compound  system  functional  remark  reaction barrier referenced to the separately adsorbed reactants [eV]
the reaction Rh(cod)(Cp)* + O* → Rh(cyclo[CH2CH2CHCHCH2CHCHCH])(Cp)* + OH* on Rh(111) precovered with 7.6 O per nm²  1.57 nm² cell, cod: 1,5-cyclooctadiene  rev-vdW-DF2  this method missed its lab check on clean surfaces' barriers; the layer rearranges into a higher form than its reference, and a lower one may exist; the layer has a lower arrangement that the search missed; the search may have missed a lower arrangement of the layer  0.91
MoF₅* + Al* → MoF₄* + AlF* over Mo(110) at an Al precoverage of 14.3 per nm²  lateral cell area: 1.12 nm²  RPBE//rev-vdW-DF2  an adsorbed state may be short-lived; it may split as it lands  0.46